Pd5GeSi4 [P4/mmm], on the lattice of Ru5GeSi4
functional: DFT (r2SCAN)
mean distance to the nearest neighbour: 2.519 Å
mean distance from the Pd site to its first shell of neighbours: 2.640 Å

Cd5Zn [P-6m2, No. 187], in the Mg5Zn lattice
functional: DFT (r2SCAN)
mean distance to the nearest neighbour: 3.006 Å
mean distance from the Cd site to its 12 nearest neighbours: 3.122 Å

Mg2Zn3CdS2Se4 [P1, No. 1], biaxially strained by -4.5% in the (100) plane, cell otherwise fixed
functional: hybrid DFT (HSE06)
mean distance to the nearest neighbour: 2.355 Å
shortest distance from Mg to its first shell of neighbours: 2.361 Å
longest distance from Mg to its first shell of neighbours: 2.510 Å

Pb5Sn3Se8 [R-3m, No. 166], in the Cd5Sn3Se8 lattice
functional: DFT (r2SCAN)
mean distance to the nearest neighbour: 2.888 Å
mean distance from the Pb site to its 6 nearest neighbours: 2.930 Å

dimolybdenum nitride (Mo2N) [P-31m, No. 162], in the Ta2N lattice
functional: DFT (PBEsol)
mean distance to the nearest neighbour: 2.119 Å
mean distance from the Mo site to its 3 nearest neighbours: 2.136 Å

beta-Sn [I41/amd], +1.6% biaxial strain in the (100) plane, other dimensions held
functional: DFT (r2SCAN)
mean distance to the nearest neighbour: 3.066 Å
shortest distance from Sn to its first shell of neighbours: 3.066 Å
longest distance from Sn to its first shell of neighbours: 3.256 Å

SrNiZnGa [R3m], on the lattice of SrAgZnGa
functional: DFT (r2SCAN)
mean distance to the nearest neighbour: 2.688 Å
mean distance from the Ni site to its 6 nearest neighbours: 2.605 Å

Sc2PBi [P63/mmc, No. 194], biaxially strained by +1.5% in the (11-20) plane, cell otherwise fixed
functional: DFT (r2SCAN)
mean distance to the nearest neighbour: 2.780 Å
shortest distance from Bi to its first shell of neighbours: 3.033 Å
longest distance from Bi to its first shell of neighbours: 3.036 Å

CdPbF6 [R-3, No. 148]
functional: DFT (r2SCAN)
mean distance to the nearest neighbour: 2.095 Å
lattice constant c: 15.33 Å
mean distance from the Pb site to its 6 nearest neighbours: 2.077 Å

SiGe [Fmmm, No. 69], biaxially strained by -1.5% in the (001) plane, cell otherwise fixed
functional: DFT (r2SCAN)
mean distance to the nearest neighbour: 2.362 Å
shortest distance from Si to its first shell of neighbours: 2.324 Å
longest distance from Si to its first shell of neighbours: 2.406 Å

SrLaAuS3 [Cmcm, No. 63], in the SrYAuS3 lattice
functional: hybrid DFT (HSE06)
mean distance to the nearest neighbour: 2.623 Å
mean distance from the La site to its 6 nearest neighbours: 2.870 Å

orthorhombic magnesium silicon nitride, ε = +2.4% along [100], all other strain components zero
functional: DFT (r2SCAN)
mean distance to the nearest neighbour: 1.833 Å
shortest distance from N to its first shell of neighbours: 1.738 Å
longest distance from N to its first shell of neighbours: 1.778 Å

V6CO2 [P-31m], on the lattice of Ti6CO2
functional: DFT (r2SCAN)
mean distance to the nearest neighbour: 2.060 Å
mean distance from the V site to its 3 nearest neighbours: 2.097 Å

SnSTe [P63mc, No. 186], ε = +2% along [1-100], all other strain components zero
functional: r²SCAN+D3(BJ)
mean distance to the nearest neighbour: 2.735 Å
shortest distance from Te to its first shell of neighbours: 2.891 Å
longest distance from Te to its first shell of neighbours: 2.892 Å

Ca2Pt3Ag [R-3m, No. 166], in the Ca2Pt3Cu lattice
functional: DFT (r2SCAN)
mean distance to the nearest neighbour: 2.758 Å
mean distance from the Ag site to its 6 nearest neighbours: 2.614 Å

Ca2Ag3Au [R-3m, No. 166], in the Ca2Pd3Au lattice
functional: DFT (r2SCAN)
mean distance to the nearest neighbour: 2.882 Å
mean distance from the Ag site to its 6 nearest neighbours: 2.741 Å

LaPdInGa2 [I-4m2, No. 119], in the LaPdHgGa2 lattice
functional: DFT (r2SCAN)
mean distance to the nearest neighbour: 2.704 Å
mean distance from the In site to its 4 nearest neighbours: 2.643 Å

strontium chromate (SrCrO4) [I41/amd, No. 141], in the CaCrO4 lattice
functional: DFT (r2SCAN)
mean distance to the nearest neighbour: 1.765 Å
mean distance from the Sr site to its 8 nearest neighbours: 2.456 Å

yttrium sulfide fluoride (YSF) [Pnma, No. 62], biaxially strained by -3% in the (001) plane, cell otherwise fixed
functional: DFT (r2SCAN)
mean distance to the nearest neighbour: 2.390 Å
shortest distance from S to its first shell of neighbours: 2.685 Å
longest distance from S to its first shell of neighbours: 3.053 Å

YGaN2 [P3m1, No. 156], in the YAlN2 lattice
functional: DFT (PBEsol)
mean distance to the nearest neighbour: 1.998 Å
mean distance from the Ga site to its 4 nearest neighbours: 2.019 Å

BiInF4 [C2/c, No. 15], in the LuInF4 lattice
functional: DFT (r2SCAN)
mean distance to the nearest neighbour: 2.280 Å
mean distance from the Bi site to its 6 nearest neighbours: 2.262 Å

NbPt2 [Immm, No. 71], strained +1.5% in shear between [100] and [001]
functional: DFT (r2SCAN)
mean distance to the nearest neighbour: 2.795 Å
shortest distance from Nb to its first shell of neighbours: 2.795 Å
longest distance from Nb to its first shell of neighbours: 2.859 Å

LaRh2In2B [P4/mmm], on the lattice of LaCo2In2B
functional: DFT (r2SCAN)
mean distance to the nearest neighbour: 2.430 Å
mean distance from the Rh site to its 2 nearest neighbours: 2.072 Å

bismuth selenochloride (BiSeCl) [P63mc, No. 186], in the BiTeCl lattice
functional: rev-vdW-DF2
mean distance to the nearest neighbour: 2.922 Å
mean distance from the Se site to its 3 nearest neighbours: 2.893 Å